Within rev-vdW-DF2, 2H-TaTe₂ is found to have a ρ_calc of 8.93 g cm⁻³, a formation energy with respect to competing phases of 45 meV atom⁻¹ and a N(E_F) of 1.08 per eV per atom. In experiments on TaTe2 (C2/m), the density is 9.4 g/cm³.

IrO₂ in P4₂/mnm was studied in r2SCAN meta-GGA, where its ρ_calc equals 11.69 g cm⁻³, its formation energy with respect to competing phases equals -247 meV atom⁻¹, its cohesive energy (E_coh) equals 5.19 eV per atom and its N(E_F) equals 0.47 per eV per atom. Experimentally, it has a density of 11.66 g/cm³ (tetragonal) and a cohesive energy of 4.6736 eV per atom (tetragonal, 0 K).

SiTe in Cmc2₁ was studied in optB86b-vdW, where its ρ_calc equals 4.58 g cm⁻³ and its formation energy with respect to competing phases equals 42 meV atom⁻¹.

Within r2SCAN meta-GGA, BaBS3 in P1 is found to have a ρ_calc of 3.15 g cm⁻³, a formation energy with respect to competing phases of 42 meV atom⁻¹ and a cohesive energy (E_coh) of 4.68 eV per atom.

Within r2SCAN+rVV10, Mo2Te3Se in P3m1 is found to have a ρ_calc of 7.44 g cm⁻³, a formation energy with respect to competing phases of 21 meV atom⁻¹ and a cohesive energy (E_coh) of 4.10 eV per atom.

Rh₃SbTe in Cmcm was studied in r2SCAN+rVV10, where its ρ_calc equals 10.49 g cm⁻³, its formation energy with respect to competing phases equals 13 meV atom⁻¹, its cohesive energy (E_coh) equals 4.93 eV per atom and its N(E_F) equals 0.60 per eV per atom.

Within r2SCAN meta-GGA, ordered ZnTe₀.₂₅Se₀.₇₅ in R3m is found to have a ρ_calc of 5.38 g cm⁻³, a formation energy with respect to competing phases of 23 meV atom⁻¹ and a cohesive energy (E_coh) of 2.72 eV per atom.

Within r2SCAN meta-GGA, CeScSb in I4/mmm is found to have a ρ_calc of 6.00 g cm⁻³ and a cohesive energy (E_coh) of 4.50 eV per atom.

Within r2SCAN+U, cavoite (CaV₃O₇) is found to have a ρ_calc of 3.53 g cm⁻³ and a formation energy with respect to competing phases of -1 meV atom⁻¹.

Within r2SCAN meta-GGA, 2H-YCuO₂ is found to have a ρ_calc of 5.00 g cm⁻³, a formation energy with respect to competing phases of 20 meV atom⁻¹ and a cohesive energy (E_coh) of 6.02 eV per atom.

Bi₇Cu₁₆TaO₃₂ in C2 was studied in r2SCAN+U, where its ρ_calc equals 8.28 g cm⁻³ and its formation energy with respect to competing phases equals 42 meV atom⁻¹.

TaRu5 in P-62m was studied in DFT-LDA, where its ρ_calc equals 13.82 g cm⁻³, its formation energy with respect to competing phases equals 51 meV atom⁻¹ and its N(E_F) equals 1.06 per eV per atom.

Within r2SCAN+rVV10, ordered Mg₀.₅Zn₀.₅S in I4̄2d is found to have a ρ_calc of 3.06 g cm⁻³, a formation energy with respect to competing phases of 42 meV atom⁻¹ and a cohesive energy (E_coh) of 3.71 eV per atom.

Sr3CuAu2 in Cmcm was studied in r2SCAN+rVV10, where its ρ_calc equals 6.99 g cm⁻³, its formation energy with respect to competing phases equals 20 meV atom⁻¹, its cohesive energy (E_coh) equals 3.46 eV per atom and its N(E_F) equals 0.57 per eV per atom.

Zr₄NbNi₄P₄ in I4/m was studied in r2SCAN meta-GGA, where its ρ_calc equals 7.20 g cm⁻³, its formation energy with respect to competing phases equals 42 meV atom⁻¹, its cohesive energy (E_coh) equals 5.85 eV per atom and its N(E_F) equals 0.66 per eV per atom.

Within r2SCAN+rVV10, zinc-blende CdTe in F-43m is found to have a ρ_calc of 5.72 g cm⁻³, a formation energy with respect to competing phases of -292 meV atom⁻¹ and a cohesive energy (E_coh) of 2.42 eV per atom. Measurements on it find a density of 5.87 g/cm³ (zincblende) and a cohesive energy of 2.08 eV per atom (β, 298 K).

Within r2SCAN+rVV10, MgBeSi2P4 in I-4 is found to have a ρ_calc of 2.37 g cm⁻³, a formation energy with respect to competing phases of 54 meV atom⁻¹ and a cohesive energy (E_coh) of 4.12 eV per atom.

Within r2SCAN meta-GGA, α-quartz SiO2 in P3121 is found to have a ρ_calc of 2.64 g cm⁻³ and a cohesive energy (E_coh) of 6.47 eV per atom. When it is measured, the density is 2.65 g/cm³ (α-quartz (low quartz)) and the cohesive energy is 1857 kJ/mol (α-quartz, 298 K, atomisation enthalpy at 25 °C).

InRu₂O₆ in P321 was studied in r2SCAN meta-GGA, where its ρ_calc equals 6.95 g cm⁻³, its formation energy with respect to competing phases equals 123 meV atom⁻¹, its cohesive energy (E_coh) equals 4.75 eV per atom and its N(E_F) equals 0.23 per eV per atom.

GdPt₂In₅Sn₂ in I4̄m2 was studied in r2SCAN meta-GGA, where its ρ_calc equals 9.74 g cm⁻³, its formation energy with respect to competing phases equals 24 meV atom⁻¹, its cohesive energy (E_coh) equals 3.93 eV per atom and its N(E_F) equals 0.42 per eV per atom.

NiPtGe2 in P21/m was studied in r2SCAN meta-GGA, where its ρ_calc equals 11.11 g cm⁻³, its formation energy with respect to competing phases equals -12 meV atom⁻¹, its cohesive energy (E_coh) equals 4.89 eV per atom and its N(E_F) equals 0.38 per eV per atom.

La₈Sc₇RhO₂₄ in P1̄ was studied in HSE06 hybrid DFT, where its ρ_calc equals 6.06 g cm⁻³ and its formation energy with respect to competing phases equals 1 meV atom⁻¹.

BaAlGe in P6̄m2 was studied in r2SCAN+rVV10, where its ρ_calc equals 4.67 g cm⁻³, its formation energy with respect to competing phases equals -19 meV atom⁻¹, its cohesive energy (E_coh) equals 3.93 eV per atom and its N(E_F) equals 0.46 per eV per atom.

Pb₄SBr₆ in Cm was studied in r2SCAN+rVV10, where its ρ_calc equals 6.63 g cm⁻³, its formation energy with respect to competing phases equals 23 meV atom⁻¹ and its cohesive energy (E_coh) equals 3.18 eV per atom.